DFT results

Formula & Space group & Case & Functional & Remark & Result \\
\hline
gold (Au) & Fm-3m & free-standing wire, 0.47 nm across and running along [111],, 7 atoms per unit cell, T = 300 K, transport along the wire axis & PBEsol + non-self-consistent spin-orbit coupling on rescaled r²SCAN geometries & not checked against measurements & Sharvin conductance 1.03 G₀; ballistic conductance normalised to cross-sectional area 0.475 ×10¹⁵ S/m²; (G_bal/A)/(G_bal/A)_bulk 0.556; electrical conductivity normalized to the bulk value for the same constant relaxation time 0.0981 \\
tantalum (Ta) & Im-3m & free-standing wire, 0.49 nm across and running along [111],, 3 atoms per unit cell, T = 300 K, transport along the wire axis & PBEsol + non-self-consistent spin-orbit coupling on rescaled r²SCAN geometries & not checked against measurements; functionals differ widely on its moments; run without spin, though it may be magnetic & G_ball (ΔEF = -0.2 eV) 3.89 G₀; G_ball (ΔEF = -0.1 eV) 3.20 G₀; G_ball (ΔEF = +0.1 eV) 3.49 G₀; G_ball (ΔEF = +0.2 eV) 4.30 G₀ \\
ruthenium (Ru) & P6₃/mmc & free-standing wire, 0.8 nm across and running along [2-1-10],, 10 atoms per unit cell, T = 300 K, transport along the wire axis & RPBE on rescaled r²SCAN geometries & not checked against measurements; functionals differ widely on its moments & Sharvin conductance 9.31 G₀; ballistic conductance normalised to cross-sectional area 1.41 ×10¹⁵ S/m²; (G_bal/A)/(G_bal/A)_bulk 0.985; electrical conductivity normalized to the bulk value for the same constant relaxation time 0.494 \\
dimolybdenum nitride (Mo₂N) & I4₁/amd & free-standing wire, 0.48 nm across and running along [001],, longitudinal transport at 300 K, one 12-atom Mo₈N₄ unit per period & PBEsol on rescaled r²SCAN geometries & not checked against measurements & G_ball (ΔEF = -0.2 eV) 2.29 G₀; G_ball (ΔEF = -0.1 eV) 2.98 G₀; G_ball (ΔEF = +0.1 eV) 3.05 G₀; G_ball (ΔEF = +0.2 eV) 3.89 G₀ \\
ruthenium aluminide (RuAl) & Pm-3m & free-standing wire, 0.96 nm across and running along [111],, longitudinal transport at 300 K, one 28-atom Al₁₄Ru₁₄ unit per period & PBEsol on rescaled r²SCAN geometries & not checked against measurements; functionals differ widely on its moments & Sharvin conductance 5.64 G₀; ballistic conductance normalised to cross-sectional area 0.610 ×10¹⁵ S/m²; (G_bal/A)/(G_bal/A)_bulk 0.438; electrical conductivity normalized to the bulk value for the same constant relaxation time 0.178; majority-spin ballistic conductance fraction G_maj/(G_maj + G_min) 49 % \\
WSi2 & I4/mmm & free-standing 0.48 nm diameter [110] nanowire, 6 atoms per repeat, as W2Si4, 300 K, current along the wire & r2SCAN meta-GGA & not checked against measurements; partly reconstructed from the ideal cut; magnetic here, unlike the bulk, perhaps spuriously; another spin state competes & G_ball (ΔEF = -0.2 eV) 2.52 G₀; G_ball (ΔEF = -0.1 eV) 2.36 G₀; G_ball (ΔEF = +0.1 eV) 1.78 G₀; G_ball (ΔEF = +0.2 eV) 2.52 G₀ \\
silver (Ag) & Fm-3m & free-standing wire, 0.56 nm across and running along [111],, 10 atoms per unit cell, T = 300 K, transport along the wire axis & PBEsol + non-self-consistent spin-orbit coupling on rescaled r²SCAN geometries & not checked against measurements; partly reconstructed from the ideal cut & Sharvin conductance 3.00 G₀; ballistic conductance normalised to cross-sectional area 0.980 ×10¹⁵ S/m²; (G_bal/A)/(G_bal/A)_bulk 1.11; electrical conductivity normalized to the bulk value for the same constant relaxation time 0.996 \\
CoAl & Pm-3m & free-standing 1.31 nm diameter [110] nanowire, 48 atoms per repeat, as Al24Co24, 300 K, current along the wire & RPBE on rescaled PBEsol geometries & not checked against measurements; the k-mesh may miscount a channel & Sharvin conductance 7.93 G₀; ballistic conductance normalised to cross-sectional area 0.439 ×10¹⁵ S/m²; (G_bal/A)/(G_bal/A)_bulk 1.05; electrical conductivity normalized to the bulk value for the same constant relaxation time 0.671; majority-spin ballistic conductance fraction G_maj/(G_maj + G_min) 49 % \\
tantalum phosphide (TaP) & I4₁md & free-standing wire, 1.2 nm across and running along [100],, longitudinal transport at 300 K, one 24-atom Ta₁₂P₁₂ unit per period & r2SCAN meta-GGA & not checked against measurements; magnetic here, unlike the bulk, perhaps spuriously; functionals differ widely on its moments; not relaxed again in its lowest spin state; another spin state competes; the k-mesh may miscount a channel & G_ball (ΔEF = -0.2 eV) 3.20 G₀; G_ball (ΔEF = -0.1 eV) 4.25 G₀; G_ball (ΔEF = +0.1 eV) 4.58 G₀; G_ball (ΔEF = +0.2 eV) 4.97 G₀ \\
tantalum arsenide (TaAs) & I4₁md & free-standing wire, 0.43 nm across and running along [110],, longitudinal transport at 300 K, one 4-atom Ta₂As₂ unit per period & RPBE on rescaled r²SCAN geometries & not checked against measurements & Sharvin conductance 1.99 G₀; ballistic conductance normalised to cross-sectional area 1.06 ×10¹⁵ S/m²; (G_bal/A)/(G_bal/A)_bulk 24.3; electrical conductivity normalized to the bulk value for the same constant relaxation time 33.9; ballistic conductance fraction max(G↑, G↓)/(G↑ + G↓) 50 % \\
tungsten carbide (WC) & P-6m2 & free-standing wire, 0.83 nm across and running along [10-10],, longitudinal transport at 300 K, one 26-atom W₁₃C₁₃ unit per period & RPBE on rescaled r²SCAN geometries & not checked against measurements; the k-mesh may miscount a channel & G_ball (ΔEF = -0.2 eV) 2.43 G₀; G_ball (ΔEF = -0.1 eV) 2.64 G₀; G_ball (ΔEF = +0.1 eV) 2.19 G₀; G_ball (ΔEF = +0.2 eV) 2.26 G₀ \\
tungsten (W) & Im-3m & free-standing wire, 1.19 nm across and running along [111],, 19 atoms per unit cell, T = 300 K, transport along the wire axis & r2SCAN meta-GGA & not checked against measurements & G_ball (ΔEF = -0.2 eV) 16.4 G₀; G_ball (ΔEF = -0.1 eV) 16.2 G₀; G_ball (ΔEF = +0.1 eV) 15.5 G₀; G_ball (ΔEF = +0.2 eV) 13.7 G₀ \\
PtSi & Pnma & free-standing 1.03 nm diameter [010] nanowire, 20 atoms per repeat, as Pt10Si10, 300 K, current along the wire & PBEsol on rescaled r²SCAN geometries & not checked against measurements & Sharvin conductance 6.24 G₀; ballistic conductance normalised to cross-sectional area 0.584 ×10¹⁵ S/m²; (G_bal/A)/(G_bal/A)_bulk 1.35; electrical conductivity normalized to the bulk value for the same constant relaxation time 0.862 \\
iridium (Ir) & Fm-3m & free-standing wire, 0.82 nm across and running along [110],, 10 atoms per unit cell, T = 300 K, transport along the wire axis & RPBE on rescaled r²SCAN geometries & not checked against measurements; functionals differ widely on its moments & Sharvin conductance 12.3 G₀; ballistic conductance normalised to cross-sectional area 1.78 ×10¹⁵ S/m²; (G_bal/A)/(G_bal/A)_bulk 0.895; electrical conductivity normalized to the bulk value for the same constant relaxation time 0.396; majority-spin ballistic conductance fraction G_maj/(G_maj + G_min) 48 % \\
PtAl & P213 & free-standing 0.75 nm diameter [111] nanowire, 26 atoms per repeat, as Al13Pt13, 300 K, current along the wire & RPBE on rescaled r²SCAN geometries & not checked against measurements; partly reconstructed from the ideal cut; very sensitive to the Fermi level & Sharvin conductance 2.21 G₀; ballistic conductance normalised to cross-sectional area 0.373 ×10¹⁵ S/m²; (G_bal/A)/(G_bal/A)_bulk 1.60; electrical conductivity normalized to the bulk value for the same constant relaxation time 1.08 \\
nickel monoaluminide (NiAl) & Pm-3m & free-standing wire, 1.15 nm across and running along [110],, longitudinal transport at 300 K, one 36-atom Al₁₈Ni₁₈ unit per period & r2SCAN meta-GGA & not checked against measurements; magnetic here, unlike the bulk, perhaps spuriously; functionals differ widely on its moments; its moments gain little, and may vanish with more k-points & G_ball (ΔEF = -0.2 eV) 9.89 G₀; G_ball (ΔEF = -0.1 eV) 11.3 G₀; G_ball (ΔEF = +0.1 eV) 10.2 G₀; G_ball (ΔEF = +0.2 eV) 10.4 G₀ \\